Simulation summary

formula  symmetry  system  theory  summed spin population Σρ(Au) [electrons]  summed spin population Σρ(C) [electrons]  summed spin population Σρ(Si) [electrons]
diamond cubic Si  Fd$\bar{3}$m  Au on a lattice site complexed with C on a lattice site, charge state -1, S = 1, approximately C_3v symmetry  DD-PBE0 on HSE06 geometries  0.36  0.03  1.61